First-principles data

| Compound | System | Theory | Remark | Result |
|---|---|---|---|---|
| β-Si3N4(0001) with 6.0 NH2/nm² and 6.0 NH/nm² | band of the bend of NH bonded to two Si (one mode per cell) at the reacting site after the step N-HfCl(NH2)2* + NH3 → N-Hf(NH2)3* + HCl (earlier: HfCl4 binds at N-H and loses Cl as HCl, then NH3 replaces the grafted group's Cl with NH2, releasing HCl (twice)), 1.5 nm² per periodic cell | r2SCAN+rVV10 | such values missed their lab check in r2SCAN+rVV10; the product may have lower forms | band position (harmonic approximation) 1188 cm^-1; harmonic wavenumber with deuterium substituted for hydrogen 1016 cm^-1 |
| hydroxylated α-cristobalite SiO2(101) (single silanols, 4.9 OH/nm²) | gain peak (mostly the O-H stretch of weakly hydrogen-bonded OH bonded to Si; the lower in wavenumber of 2 such) in the infrared difference spectrum (after less before, reacting groups only, field normal to the surface, 20 cm-1 line width) of the step O-MoOCl3* + H2O → O-MoOCl2(OH)* + HCl (earlier: MoOCl4 binds at O-H and loses Cl as HCl), 1.6 nm² per periodic cell | r2SCAN+rVV10 | such values missed their lab check in r2SCAN+rVV10; the product may have lower forms | band position (harmonic approximation) 3660 cm^-1 |